First-principles data

B2GP-PLYP-D3(BJ)//ωB97X-D3(BJ) gives the gas-phase dissociation RhCp(NMe3) → Rh(NMe3) + Cp (remark: not checked against measurements) a dissociation energy at 0 K of 3.49 eV.
CCSD(T)//ωB97X-D3(BJ) predicts that the gas-phase dissociation PH2(SiMe3) → PH2 + SiMe3 (remark: not checked against measurements) has a dissociation energy at 0 K of 3.21 eV.
r²SCAN-D4//ωB97X-D3(BJ) gives the AsF₃ + O channel of gas-phase AsOF₃ dissociation (remark: not checked against measurements) a dissociation energy at 0 K of 2.86 eV.
CCSD(T)//ωB97X-D3(BJ) predicts that the gas-phase dissociation CHF3 → CF3 + H (remark: not checked against measurements) has a dissociation energy at 0 K of 4.54 eV.
PBE0-D3(BJ)//ωB97X-D3(BJ) predicts that the SiFCl + F channel of gas-phase SiF₂Cl dissociation (remark: not checked against measurements) has a dissociation energy at 0 K of 4.59 eV.
B2GP-PLYP-D3(BJ)//ωB97X-D3(BJ) gives (AlI₃)2(g) → 2 AlI₃(g) (remark: not checked against measurements) a dissociation energy at 0 K of 1.23 eV.
ωB97M-V//ωB97X-D3(BJ) gives cleavage of the AlH(NH₂)–NH₂ bond in gas-phase AlH(NH₂)₂ (remark: not checked against measurements) a dissociation energy at 0 K of 4.69 eV.
B2GP-PLYP-D3(BJ)//ωB97X-D3(BJ) predicts that the gas-phase dissociation Ta(SiH3)F4 → TaF4 + SiH3 (remark: not checked against measurements) has a dissociation energy at 0 K of 2.39 eV.